Calculations on monoclinic TaKO₃ (space group C2/m) with r²SCAN yield a density of 5.64 g/cc, an energy relative to competing phases of 55 meV atom⁻¹ and an energy of cohesion of 6.34 eV atom⁻¹. Experimentally, TaKO3 (cubic perovskite, Pm-3m) has a density of 7.012 g/cm³.
With r2SCAN+U, we obtain for orthorhombic perovskite NiNaF₃ a density of 4.08 g/cc and an energy relative to competing phases of -33 meV atom⁻¹.
With GGA-PBEsol, we obtain for monoclinic OsO₂ (space group C2/m) a density of 11.86 g/cc and a density of states at the Fermi energy of 0.71 per eV per atom. In the lab, OsO2 (tetragonal, P42/mnm) shows a density of 11.4 g/cm³ (298 K).
With r2SCAN+rVV10, we obtain for trigonal CrOF (space group P3̄) a density of 4.53 g/cc, an energy relative to competing phases of 64 meV atom⁻¹ and an energy of cohesion of 5.20 eV atom⁻¹.
Calculations on Y3SbTe2Cl2 (space group Cmmm) with r2SCAN+rVV10 yield a density of 4.76 g/cc, an energy relative to competing phases of 39 meV atom⁻¹ and an energy of cohesion of 4.85 eV atom⁻¹.
Calculations on monoclinic Br₂·H₂O (space group C2/c) with r2SCAN+rVV10 yield a density of 3.32 g/cc and an energy of cohesion of 2.68 eV atom⁻¹.
Calculations on monoclinic TcRb₂I₆ (space group P2₁/c) with r2SCAN+rVV10 yield a density of 4.81 g/cc, an energy relative to competing phases of -55 meV atom⁻¹ and an energy of cohesion of 2.83 eV atom⁻¹.
Calculations on rhombohedral CdRb₄Cl₆ (space group R3̄c) with r2SCAN+rVV10 yield a density of 3.26 g/cc, an energy relative to competing phases of -17 meV atom⁻¹ and an energy of cohesion of 3.23 eV atom⁻¹.